Computed values

Q: What does optB88-vdW//rev-vdW-DF2 give for the reaction MoO2Cl2(g) + 3 SiH4(g) → Mo(s) + SiCl2(g) + 2 SiH3OH(g) + 2 H2(g) (remark: this method missed its lab check, putting depositions too far uphill)?
A: The ZPE-uncorrected reaction energy (electronic energies only) is -0.78 eV, the ΔG at 200 °C with each gas at 1 bar is -1.39 eV, the ΔG at 300 °C with each gas at 1 bar is -1.55 eV and the ΔG at 400 °C with each gas at 1 bar is -1.71 eV.

Task: estimate the r2SCAN result for an O atom (bonded to 3 In and 1 Zn; 2.66 Å from the defect) at an O vacancy holding one H (charge -1; as H on metal; the missing O was bonded to 3 In and 1 Zn; nearest metals In at 1.7 Å, Zn at 2.0 Å, In at 2.5 Å, In at 2.7 Å and In at 2.8 Å) in amorphous InGaZnO4 of low density (5.53 g/cm³) (remark: such values missed their lab check; a learned potential made the glass; it may ionize in a larger cell; metals trap two of the electrons, and in HSE06 such forms are almost never as stable as charge +1; the sign means little, as η is near 1).
Answer: ¹⁷O NMR quadrupolar coupling parameter C_Q 2.46 MHz and η (EFG) 0.91

Q: What does rev-vdW-DF2//r²SCAN+rVV10 give for the reaction [C4H10O2Si]H* + MoCl5 → [C4H10O2Si]MoCl4* + HCl at a full inhibitor layer of butyltrihydroxysilane (bound by Si(nBu)(OH)3 + H* → SiC4H11O2* + H2O; 2.8 per nm²), less one molecule per cell, on amorphous SiO2 with 4.1 OH per nm² (1.45 nm² cell) (remark: not checked against measurements; an unconfirmed saddle; one patch of a glass that a learned potential made; the slab has a lower form)?
A: The ΔE_TS (vs. separated reactants) is -0.10 eV and the activation barrier relative to the adsorbed state is 1.11 eV.

Task: estimate the a collision-limit estimate on PBE0-D3(BJ) result for the gas-phase reaction AlCl2Br → AlCl2 + Br (remark: not checked against measurements).
Answer: upper-limit estimate of log10(k_∞ / s⁻¹) at T = 200 °C -27.7, upper-limit estimate of log10(k_∞ / s⁻¹) at T = 300 °C -20.0 and upper-limit estimate of log10(k_∞ / s⁻¹) at T = 400 °C -14.6